Simulation summary

gallia (Ga2O3), film, in (0001) orientation,, ~9 Å thick, outermost Ga replaced by Y by DFT (PBEsol) → avg. NN distance rNN 1.925 Å, out-of-plane distance between the outermost atoms 8.155 Å, first-neighbor distance from a substitutional site to the film's host atoms 2.034 Å
ScAlN2 in P3m1, (11-20) surface, 8.3 Å film by DFT (PBE) → valence band maximum below the vacuum level 4.26 eV